TiHf$_2$SSe$_5$ (space group #156), point defect Cl$_{\mathrm{S}}$, 1 in 4
functional: rVV10
substitutional energy: 0.0 eV

Li2YBiTe4 (space group P2/m), neutral Te interstitial, 32-atom cell, from the pure elements
functional: LDA
remark: doubtful: it includes the strain energy of another functional's geometry
formation energy E$_f$: 1.0 eV

Rh$_2$V (space group #62), (100) face, 10.3 Å film
functional: r2SCAN
avg. NN distance r$_{NN}$: 2.467 Å
height difference between the highest and lowest nuclei in the film: 9.617 Å
shortest interatomic distance: 2.344 Å

SnRuCa (space group #129), (100) face, 6.8 Å film
functional: HSE06
remark: doubtful: it includes the strain energy of another functional's geometry
surface formation energy: 1.3 J m⁻²

Pd$_3$S (space group #63), point defect P$_{\mathrm{S}}$, 12.5% P
functional: optPBE-vdW
N(E) within ~0.4 eV of E$_F$: 0.575 states/eV per atom

La2Ir5Ni5 (space group Pmmm), Cu substituting for Ir (next to 4 Ir and 4 Ni), 1 in 10
functional: HSE06
N(E) within ~0.4 eV of E$_F$: 0.557 states/eV per atom

Al$_4$Co$_6$Rh$_5$Ag (space group #8)
functional: PBEsol
ρ: 8.943 g cm⁻³
avg. NN distance r$_{NN}$: 2.453 Å
a-axis length: 10.20 Å
cell length b: 7.789 Å
c-axis lattice parameter: 6.596 Å
∠(a, c) of the conventional cell: 129.8 °

Ga$_8$Ni$_6$Mg (space group #148), (0001) face, 9.6 Å film
functional: HSE06
work function φ: 4.5 eV

B-Nb$_2$O$_5$ (space group #15), point defect Fe$_{\mathrm{Nb}}$, 1 in 8
functional: PBEsol
total spin magnetic moment of the cell: 3 Bohr magnetons
maximum local spin moment: 1.874 Bohr magnetons

ordered Ta$_2$W$_{2.5}$Mo$_{0.5}$ (space group #123), (110) face, 4.5 Å film
functional: HSE06
remark: doubtful: it includes the strain energy of another functional's geometry
surface formation energy: 3.3 J m⁻²

USeO$_5$ (space group #11), point defect N$_{\mathrm{O}}$ (site 1 of 3), 1 in 20
functional: MACE-MPA-0 (machine-learned potential)
remark: doubtful: it includes the strain energy of another functional's geometry
substitutional energy: 4.2 eV

K3RbLi4Te4 (space group I4mm)
functional: PBEsol
Hill-averaged shear modulus G$_H$: 12.06 GPa
E$_{Hill}$: 30.28 GPa
highest phonon frequency at q = 0 for the cell used in the calculation: 330.7 cm⁻¹
formation energy referenced to the P4/nmm phases of RbLiTe and KLiTe: 2.050 meV atom⁻¹
VRH Poisson's ratio: 0.255
longitudinal sound speed in the polycrystalline material: 3.258 km s⁻¹

AlCuNi (space group #107), (110) face, 6.2 Å film
functional: r2SCAN
avg. NN distance r$_{NN}$: 2.417 Å
height difference between the highest and lowest nuclei in the film: 4.244 Å
shortest interatomic distance: 2.343 Å

Ca$_8$PN$_4$ (space group #216), point defect C$_{\mathrm{N}}$, 25% C
functional: WC
remark: doubtful: the average over energy may be far from the value at the Fermi level itself, and can even change the other way
N(E) within ~0.4 eV of E$_F$: 0.575 states/eV per atom

Zn$_3$FeY$_4$ (space group #123), point defect Zn$_{\mathrm{Fe}}^{×}$, 32-atom cell
functional: HISS
remark: doubtful: the cells may be in different spin or electronic states, so their differences needn't come from the stated change
N(E) within ~0.4 eV of E$_F$: 0.564 states/eV per atom
spin polarization near the Fermi level: 0.29 %
total spin magnetic moment of the cell: 5.219 Bohr magnetons
maximum local spin moment: 2.876 Bohr magnetons

Al$_5$Cu (space group #123), (101) face, 5.4 Å film
functional: r2SCAN
N(E) within ~0.2 eV of E$_F$: 0.446 states/eV per atom